DFT results

* HfZrTi2N4 [I4/mmm]: SevenNet-l3i5 (machine-learned potential) (remark: without LO-TO splitting) highest Γ-point phonon frequency 598 cm-1
* Co1 Mn1 Pr1 Si2 [I-4m2]: PET-OMat-S (machine-learned potential) (remark: without LO-TO splitting) highest Γ-point phonon frequency 406 cm-1